Simulation summary

Compound, System, Method, Remark, Activation energy of non-dissociative desorption at 250 °C (Arrhenius) [eV], log10(k_des/s⁻¹) for molecular desorption at 150 °C, log10(k_des/s⁻¹) for molecular desorption at 250 °C, log10(k_des/s⁻¹) for molecular desorption at 350 °C, log10(k_des/s⁻¹) for molecular desorption at 450 °C
a-SiO₂ substrate with 4.1 Si-CH₃ sites per square nanometre, "butanethiol adsorbed, A = 1.45 nm² per cell", transition-state theory on ωB97M-V//r²SCAN+rVV10, not checked against measurements; one patch of a glass that a learned potential made; the slab may have a lower form, 0.54, 10.3, 11.6, 12.4, 13.0